An O atom (neighbours Zn at 1.99 Å (which has 4 O), Zn at 2.04 Å (5 O), Zn at 2.05 Å (5 O), In at 2.14 Å (5 O); 3.56 Å from the defect) at an O vacancy (charge 0; the missing O was bonded to 2 In and 2 Zn; nearest metals In at 1.7 Å, Zn at 2.3 Å, In at 2.5 Å, Zn at 2.6 Å and Zn at 3.1 Å) in amorphous In-Zn oxide (In:Zn = 1:3) (1 eV broadening, energy scale calibrated to ZnO's measured peak) was studied in LAK with a full core hole on r2SCAN geometries (remark: not checked against measurements; a learned potential made the glass; it may ionize in a larger cell; includes a lasting rearrangement of the glass), where its X-ray absorption cross-section σ at O K-edge peak 1 of 2 equals 1.02 Mb and its peak absorption cross section at the oxygen K edge (2nd peak out of 2) equals 0.49 Mb.

Within r2SCAN with half a core hole, an O atom (of a hydroxyl; neighbours In at 2.15 Å (which has 5 O), In at 2.18 Å (6 O), In at 2.43 Å (7 O); H at 0.978 Å; 0.98 Å from the defect) at interstitial H (charge +1; as a hydroxyl; nearest metals In at 2.6 Å, In at 2.7 Å, In at 2.8 Å, Ga at 2.8 Å and Zn at 2.9 Å) in amorphous InGaZnO4 generated with a cooling rate of 270 K/ps (spectrum broadened by 1 eV, photon energies calibrated using the experimental ZnO peak) (remark: not checked against measurements; a learned potential made the glass; includes a lasting rearrangement of the glass) is found to have a X-ray absorption cross-section σ at O K-edge peak 1 of 3 of 0.71 Mb, a peak absorption cross section at the oxygen K edge (2nd peak out of 3) of 1.07 Mb and an O K-edge absorption cross section at the 3rd of 3 peaks of 1.27 Mb.

Within r2SCAN with half a core hole, an O atom (neighbours Ga at 1.88 Å (which has 4 O), Ga at 1.90 Å (4 O), Ga at 1.99 Å (5 O); 3.3 Å from the defect) at an O vacancy (charge +2; the missing O was bonded to 1 In, 1 Ga and 1 Zn; nearest metals Zn at 2.4 Å, In at 2.5 Å, Ga at 2.8 Å, Zn at 3.1 Å and Zn at 3.3 Å) in amorphous In-Ga-Zn-O (In:Ga:Zn = 1:3:2) (spectrum broadened by 1 eV, photon energies calibrated using the experimental ZnO peak) (remark: not checked against measurements; a learned potential made the glass) is found to have a X-ray absorption cross-section σ at O K-edge peak 1 of 3 of 1.26 Mb, a peak absorption cross section at the oxygen K edge (2nd peak out of 3) of 1.07 Mb and an O K-edge absorption cross section at the 3rd of 3 peaks of 0.85 Mb.

Within LAK with a full core hole on r2SCAN geometries, an O atom (neighbours In at 2.16 Å (which has 5 O), In at 2.17 Å (6 O), In at 2.20 Å (6 O), In at 2.26 Å (6 O)) in amorphous In-Ga-Zn oxide (In:Ga:Zn = 4:2:3) (defect-free, quenched sample 2, 1 eV broadening, energy scale calibrated to ZnO's measured peak) (remark: not checked against measurements; a learned potential made the glass) is found to have a X-ray absorption cross-section σ at O K-edge peak 1 of 2 of 0.93 Mb and a peak absorption cross section at the oxygen K edge (2nd peak out of 2) of 0.78 Mb.